Simulation summary

amorphous oxide with a metal composition of In:Ga:Zn = 4:1:1, Zn atom (neighbours O at 1.90, 1.98 and 2.12 Å; H at 1.75 Å; nearest metal In at 3.04 Å; 1.75 Å from the defect) at interstitial H (charge -1; as H on metal; nearest metals Zn at 1.8 Å, In at 1.8 Å, Zn at 3.2 Å, Ga at 3.4 Å and Ga at 3.7 Å) by LAK ΔSCF on r²SCAN geometries (remark: not checked against measurements; a learned potential made the glass; usually not the lowest form at this charge; includes a lasting rearrangement of the glass; without the cell's charged background, about 0.2 eV higher per unit of positive charge) → Zn 2p chemical shift in binding energy, referenced to the average of all Zn sites in the defect-free film -0.10 eV
amorphous oxide of Ga and Zn in the atomic ratio 1:2, Zn atom (with a share of the trapped electrons; neighbours O at 1.97, 2.02 and 2.18 Å; nearest metal Zn at 2.45 Å; 1.6 Å from the defect) at an O vacancy with one H 3.9 Å away (charge -1; as H on metal; the missing O was bonded to 1 Ga and 3 Zn; the metals nearest to the vacant site are Zn at 1.5 Å, Zn at 1.6 Å, Zn at 1.8 Å, Zn at 2.0 Å and Zn at 3.3 Å) by HSE06 ΔSCF on r²SCAN geometries (remark: not checked against measurements; a learned potential made the glass; metals trap two of the electrons, and in HSE06 such forms are almost never as stable as charge +1; without the cell's charged background, about 0.2 eV higher per unit of positive charge) → Zn 2p chemical shift in binding energy, referenced to the average of all Zn sites in the defect-free film 0.18 eV